Calculated properties

We ran PBEsol ΔSCF on HSE06 geometries on an Al atom (bonded to 6 O at 1.86 to 1.99 Å; 1.7 Å into the amorphous Al2O3 from the interface at the Ga face (0001) of GaN) in a stack of Al2O3-on-GaN heterostructure with (0001) substrate orientation (remark: atoms' shifts narrowly missed their lab check; one small model of the interface; the glass has partly ordered; the frozen core made Al's shifts 12% off in test molecules) and found that its core-level Al 2p binding-energy shift (relative to the mean line inside the amorphous Al2O3) is -0.56 eV, its initial-state part of the Al 2p shift (relative to the mean line inside the amorphous Al2O3) is -0.38 eV and its final-state (screening) part of the Al 2p shift (relative to the mean line inside the amorphous Al2O3) is -0.18 eV.
We ran HSE06 ΔSCF on an Al atom (bonded to 3 O at 1.79 to 1.88 Å and 1 Al at 2.60 Å; 1.5 Å from the defect's centre; 4.3 Å into the amorphous Al2O3 from the interface) at an O vacancy (charge -2; 4.4 Å into the amorphous Al2O3 from the interface) in a stack of amorphous SiO2 capped with amorphous Al2O3 (remark: atoms' shifts narrowly missed their lab check; one small model of the interface; includes a wider rearrangement of the stack; the frozen core made Al's shifts 12% off in test molecules) and found that its core-level Al 2p binding-energy shift (relative to the mean line inside the amorphous Al2O3 without the defect) is -2.04 eV.